| Compound | Space group | Functional | Remark | Result |
|---|---|---|---|---|
| TiCr2Mn3 | P4/mmm, tetragonal | r2SCAN | may be wrong, to judge by measurements | mean Cr spin magnetic moment including the spin polarization it induces 2.99 Bohr magnetons |
| BaAcCrO4 | I4mm, tetragonal | r2SCAN | - | mean Cr spin magnetic moment including the spin polarization it induces 2.94 Bohr magnetons |
| Co2FeSnO6 | R3, rhombohedral | r2SCAN | - | mean Fe spin magnetic moment including the spin polarization it induces 4.88 Bohr magnetons |
| FeRu2(CO)6Cl6·2H2O | P2_1/c, monoclinic | r2SCAN+U+rVV10 | - | mean Fe spin magnetic moment including the spin polarization it induces 4 Bohr magnetons |
| FeV2Se4 | Cm, monoclinic | r2SCAN | - | mean Fe spin magnetic moment including the spin polarization it induces 4.01 Bohr magnetons |
| Rb2TcI4Cl2 | C2/m, monoclinic | r2SCAN+rVV10 | - | mean Tc spin magnetic moment including the spin polarization it induces 3 Bohr magnetons |
| orthorhombic perovskite PrRuO3 | - | r2SCAN | - | mean Ru spin magnetic moment including the spin polarization it induces 1 Bohr magnetons |
| Na2MnP5O15 | P2_1/m, monoclinic | r2SCAN+U | - | mean Mn spin magnetic moment including the spin polarization it induces 4 Bohr magnetons |